DFT results

TPSS run on cubic Mo3Sb7 in Im-3m, Sn_{Sb} (7-fold site), 1 in every 28 substituted (remark: doubtful: it includes the strain energy of another functional's geometry) finished: energy of substitution = 0.46 eV
PBEsol run on TaWSi4 in Cmmm, neutral Si-on-W antisite, 36-atom cell, from the pure elements finished: E_f = 3.73 eV
HSE06 run on tetragonal Na2CuInP2(001) surface in P-4m2, 7.1 Å thick film finished: calculated E_gap = 0.81 eV
PBEsol run on tetragonal SiGeC2 in P-4m2, neutral v_{C} (next to 4 Si), supercell of 32 atoms finished: calculated largest Eg near the Fermi energy = 1.059 eV, calculated highest occupied to lowest unoccupied eigenvalue gap = 0.000 eV
optB88-vdW run on rhombohedral TaMo3 in R-3m, neutral Ta_{Mo}, tantalum-rich, 32 atoms/cell (remark: doubtful: it includes the strain energy of another functional's geometry) finished: E_f = -0.25 eV
RPBE run on wurtzite BP(10-10) surface, 11.1 Å thick film finished: VBM depth below vacuum = 4.96 eV
PBEsol run on 3R-LaCuO2, Ni_{Cu}, 1 in every 8 substituted finished: a-axis lattice constant = 3.824 Å, cell length c = 16.74 Å, mean dopant–neighbour distance over the 2 closest atoms = 1.760 Å, relative change in volume per atom = -0.102 %
PBEsol run on hexagonal SrCa7 in P-6m2 finished: incompressibility = 17 GPa
PBE run on orthorhombic MgGaAlO4 in Imma, Bi_{Mg}, 1 in every 4 substituted finished: a-axis lattice constant = 5.872 Å, length of lattice vector b = 6.060 Å, cell length c = 8.610 Å, mean dopant–neighbour distance over the 4 closest atoms = 2.236 Å, relative change in volume per atom = 6.632 %
r²SCAN run on trigonal PdPt3Hg2Te6 in P-3m1 finished: V/N = 25.3 Å3/atom
PBE+D3(BJ) run on trigonal In6Ga6Te2SSe9 in P31m finished: ρ = 5.234 g cm⁻³, mean NN distance = 2.571 Å, a-axis lattice constant = 6.791 Å, cell length c = 16.73 Å, mean interatomic distance between sulfur and its 3 nearest neighbouring atoms = 2.506 Å, mean interatomic distance between tellurium and its 3 nearest neighbouring atoms = 2.798 Å
optB88-vdW run on rhombohedral BiScSe2Te in R3m, nanosheet, 1 layer thick (remark: doubtful) finished: VBM depth below vacuum = 6.02 eV